r2SCAN+rVV10 on rescaled rev-vdW-DF2 geometries predicts that substitutional F at the Si site 3.4 Å below the Si/Ti-terminated TiSi(210) surface (axes b < c < a) (remark: the same calculation in rev-vdW-DF2 missed its lab check on pure metals) has a substitution energy of F for Si (F referenced to gas-phase HF minus ½ H2, Si to solid Si) of 1.19 eV and a segregation energy relative to the equivalent site 5.0 Å below the surface (negative if this site is favored) of -0.19 eV.
r2SCAN with half a core hole gives the O atom (of those within 4 Å) whose 1s level changes most at an O vacancy (charge 0) in amorphous phase of In-Ga-Zn-O with 1:1:4 cation stoichiometry (remark: such values missed their lab check; a learned potential made the glass; some sites may ionize in a larger cell; some sites include a lasting rearrangement of the glass) an O K-edge onset shift relative to the same atom without the defect, averaged over 16 sites of -0.37 eV, a shift in the O K-edge onset energy relative to the same atom in the defect-free structure, lowest value among 16 sites of -0.96 eV, a shift of the O K-edge absorption threshold with respect to the same atom in the absence of the defect, maximum across 16 sites of 0.22 eV, a SD (1σ) of the shift in O K-edge XANES onset energy over 16 sites of 0.36 eV, a ΔE_onset at the O K absorption edge (same atom, with defect minus without), mean over the 4 sites with 1 Ga + 3 Zn coordination of -0.18 eV and a shift of the onset of the O K-edge absorption (relative to the same atom without the defect, mean over the 4 sites where it's bonded to 4 Zn) of -0.43 eV.
DD-PBE0 on HSE06 geometries gives the N interstitial in sapphire (Al2O3) (charge 0, spin 1/2, about C1 symmetry, nucleus: Al with 5 O at 1.83 to 2.08 Å and 1 N at 1.92 Å, 1.92 Å from the atom with the most spin) (remark: the isotropic part lacks core polarization) an isotropic component of the aluminum-27 hyperfine interaction of -18.2 MHz and a ²⁷Al anisotropic hyperfine constant b (A∥ = a + 2b) of 0.65 MHz.
transition-state theory on HSE06-D3(BJ)//r2SCAN+rVV10 with a ωB97M-V cluster correction predicts that the etch step (*Si)3SiH + Cl2(g) → (*Si)3SiCl + HCl(g) (Cl2 replacing H) on Si(111) covered by 1 ML H (one per top Si atom) (periodic surface cell, 1.15 nm² in area) (remark: r2SCAN+rVV10 missed its lab check on barriers; a lower path may exist) has a log10(rate/s⁻¹) per free site, from the gas at 1 Torr and 25 °C of -7.8, a log10(rate/s⁻¹) per free site, from the gas at 1 Torr and 250 °C of -3.1, a log10(rate/s⁻¹) per free site, from the gas at 1 Torr and 600 °C of -0.5, a log10 of the surface reaction rate constant in s⁻¹ at 25 °C, from the adsorbed state of 0.0 and a log10 of the surface reaction rate constant in s⁻¹ at 250 °C, from the adsorbed state of 5.5.
r2SCAN+rVV10 predicts that O-deficient, Gd-doped monoclinic ZrO2 (P21/c), 18.8% of cation sites holding Gd and 4.69% of O sites empty for charge neutrality (cell and ions relaxed to zero stress, single Zr26Gd6O61 SQS cell) (remark: not checked against measurements; the polar phase is strongly distorted; a more distorted form of the stress-free polar phase is lower) has a total energy difference with respect to the polar Pca2_1 polymorph of -4.9 meV per formula unit.
r2SCAN on r2SCAN+rVV10 geometries gives one Ar atom in SiO2 (amorphous, densified) (at the bottleneck of one simulation cell, within a ring of 7 Si and 7 O, centered 1.83 Å from the nearest atom of the unperturbed glass, shortest contact Ar···O 2.43 Å) (remark: not checked against measurements; the glass is a bond-switching model) a percolation barrier for permeation through the glass, measured from the free gas of 3.32 eV and an ETS − E_min for diffusion (TS: highest point of the easiest path through the glass, min: lowest-energy site) of 2.79 eV.
r2SCAN on HSE06 geometries gives Au on Si's site in beta-Si3N4 (P63/m) (charge 0, spin 1/2, about C1 symmetry, nucleus: Au with 4 N at 1.95 to 2.14 Å, part of the defect, 2.14 Å from the atom with the most spin) (remark: transition-metal guests' couplings missed their lab check; the ground state is unsure; the orbital term is left out, and may be large) a ¹⁹⁷Au Fermi contact term a_iso of -99.1 MHz and a ¹⁹⁷Au anisotropic hyperfine coupling b (A∥ = a + 2b) of 16.2 MHz.
DFT (PBEsol) predicts that MoSi2 (No. 139) (C11b, uniaxial strain ⊥ (001), transverse lattice vectors fixed) (remark: past the first instability in r2SCAN) has a true stress at 12% tensile strain of 34.4 GPa, a true stress at 15% tensile strain of 36.7 GPa, a true stress at 18% tensile strain of 37.3 GPa and a true stress at 21% tensile strain of 36.5 GPa.